Within r2SCAN, against HSE06's band edges, a substitutional Ge impurity at the S site (Ge_S) in CdZnS2 (P-4m2) is found to have a defect's donor level, below the conduction-band bottom of 1.74 eV, a defect's acceptor level, above the valence-band top of 1.69 eV and a defect's deepest level, from the nearer band edge of 0.85 eV.
Within r2SCAN meta-GGA, the (201) surface of Ti3VC4 (Cmmm) is found to have a surface energy of 1.56 J/m².